r²SCAN predicts that the C-Sc pair (C_Si–Sc_Si) in 4H-silicon carbide (4H polytype, charge 0, Cs symmetry, local vibrational mode: the 4th highest of 4, mostly of atoms other than the defect's C, in a phonon gap) (remark: its lab check passed, but had no case like this) has an isotope shift of the harmonic wavenumber (¹³C in place of ¹²C at the defect's C) of -2.0 cm-1 and an isotope shift of the harmonic wavenumber (¹³C in place of ¹²C at a C 1.42 Å from the defect's C) of -11.8 cm-1. r²SCAN gives antisite N on the Ga sublattice (N_Ga) in gallium nitride (charge +2, Cs symmetry, local vibrational mode: the highest of 7, mainly a stretch of N-N) an isotope shift of the harmonic wavenumber (¹⁵N in place of ¹⁴N at the defect's N) of -23.4 cm-1 and an isotope shift of the harmonic wavenumber (¹⁵N in place of ¹⁴N at an N 1.30 Å from the defect's N) of -13.0 cm-1. r²SCAN predicts that the C-Sn pair (C_Si–Sn_Si) in low quartz (silica) (charge +1, C1 symmetry, local vibrational mode: the highest of 2) (remark: its lab check passed, but had no case like this) has an isotope shift of the harmonic wavenumber (¹³C in place of ¹²C at the defect's C) of -41.3 cm-1. r²SCAN predicts that interstitial H in rutile SnO2 (P42/mnm) (charge +1, Cs symmetry, local vibrational mode: the 3rd highest of 3, a bend or wag of H across its bond to O) has an isotope shift of the harmonic wavenumber (¹⁸O in place of ¹⁶O at an O 0.99 Å from the defect's H) of -4.4 cm-1.